NbGe₂(101̄1) (P6₂22) on top of TlI(010) (Cmcm)
functional: r2SCAN+rVV10
remark: this method failed a lab check: work of separation
work of separation W_sep: 0.597 J/m2